Calculated properties

Formula, System, Method, Remark, Lowest-energy-site solution energy per atom vs. diamond [eV]
one additional C atom incorporated in an amorphous TaN matrix, "single cell, lowest-energy configuration, local environment Ta (2.10, 2.10, 2.11, 2.28, 2.34, 2.39 Å), no ZPE", DFT-r2SCAN, "not checked against measurements; the glass itself settled at a site, which makes this unsure; a most stable site has a host atom moved to another place, and a lower one may have been missed; a learned potential made the glass", -1.25